First-principles data

Crystal & Symmetry & System & Functional & Remark & ¹⁷⁷Hf Fermi contact hyperfine interaction [MHz] & Dipolar ¹⁷⁷Hf hyperfine coupling constant T (A∥ = a_iso + 2T) [MHz] \\
\hline
monoclinic HfO₂ & #14 & iron at an interstitial site (Feᵢ), charge +1, spin 3/2, about Ci symmetry, nucleus: Hf with 7 O at 2.03 to 2.26 Å, 4.68 Å from the atom with the most spin, mean of 2 alike & DFT-HSE06 & hardly checked against measurements for such a metal; the isotropic part lacks core polarization & 0.71 & 0.12 \\